Task: estimate the AM05 result for calcium fluoride [Fm-3m] (ε_biax = +1% in the (111) plane, all other strains zero).
Answer: mean electron effective mass 0.55 electron masses

Q: What does PBE+D3(BJ) give for chromium trioxide [Ama2] (ε_biax = +1.6% in the (010) plane, all other strains zero) (remark: doubtful)?
A: The mean electron effective mass is 8.82 electron masses.

Q: What does DFT-PBEsol give for a freestanding sheet of cadmium fluoride?
A: The mean electron effective mass is 0.55 electron masses.

Task: estimate the DFT-r2SCAN result for K2PdCl4 [P4/mmm] (+3.6% biaxial strain in the (100) plane, other dimensions held).
Answer: mean electron effective mass 1.17 electron masses

Task: estimate the DFT-PBEsol result for ZrP₂S₆ [Fdd2].
Answer: mean electron effective mass 1.74 electron masses

Task: estimate the DFT-PBE result for HfSi2O6 [C222] (-0.8% biaxial strain in the (100) plane).
Answer: mean electron effective mass 0.57 electron masses

Task: estimate the DFT-r2SCAN result for Zn₅Mg₃S₈ [Pm].
Answer: mean electron effective mass 0.22 electron masses

Q: What does DFT-PBE give for NbBiBa₂O₆ [Pmm2] (remark: doubtful)?
A: The mean electron effective mass is 2.72 electron masses.

Task: estimate the DFT-PBE result for InAl5P6 [Pmm2] (remark: doubtful).
Answer: mean electron effective mass 0.35 electron masses

Task: estimate the DFT-PBE result for Al₅As₄Sb [R3m] (with the lattice vectors of Ga₅As₄Sb).
Answer: mean electron effective mass 0.10 electron masses

Task: estimate the DFT-PBE result for NbTaAg₂O₆ [R3] (under biaxial strain of +1.2% in the (0001) plane).
Answer: mean electron effective mass 0.68 electron masses

Q: What does DFT-PBEsol give for LuYSi₂O₇ [C2]?
A: The mean electron effective mass is 0.48 electron masses.

Q: What does DFT-PBEsol give for HfCaSc₂O₆ [R-3] (under 3 GPa) (remark: doubtful)?
A: The mean electron effective mass is 1.40 electron masses.

Q: What does DFT-PBEsol give for a freestanding sheet of Zr₂S₃Se?
A: The mean electron effective mass is 0.42 electron masses.

Q: What does rSCAN give for AlGaCu₂O₄ [P-3m1]?
A: The mean electron effective mass is 0.55 electron masses.

In experiments on SiO2 (amorphous), the electron mass is 0.5 m_e (film, tunnelling effective mass, thermally grown thin oxide, Fowler-Nordheim tunnelling).
Q: What does DFT-PBEsol give for SiO2 [Fd-3m]?
A: The mean electron effective mass is 0.59 electron masses.